First-principles data

According to r2SCAN, CrMn2Ni in Fm-3m (remark: doubtful) has an electronic density of states near the Fermi level (within about 0.2 eV) of 1.948 states/eV per atom, an average Fermi velocity of 1.534 10⁵ m/s and an electron spin polarization in an energy window around EF of -20.62 %.
According to HSE06, RhBa4P in C2/m (under biaxial strain of +1.6% in the (001) plane) has an electronic density of states near the Fermi level (within about 0.2 eV) of 0.518 states/eV per atom.
At the PBEsol+SOC level, YFeB in P4/nmm (+3% biaxial strain in the (001) plane) shows an electronic density of states near the Fermi level (within about 0.2 eV) of 1.070 states/eV per atom and a largest atomic spin magnetic moment of 0.020 μ_B.
According to revTPSS, CdSn3S4 in Pm-3m (under biaxial strain of -2.4% in the (001) plane) has an electronic density of states near the Fermi level (within about 0.2 eV) of 0.149 states/eV per atom.